When one Mo atom replacing an Ti atom in the topmost plane of the C54-TiSi2(131) surface terminated by both Si and Ti (axes a < b < c) is calculated with BEEF-vdW on rescaled rev-vdW-DF2 geometries (remark: the same calculation in rev-vdW-DF2 missed its lab check on pure metals), the substitution energy (Mo taken from solid Mo, Ti returned to solid Ti) is 0.60 eV and the segregation energy (from the like site 4.6 Å deep, negative if this site is favored) is 0.47 eV.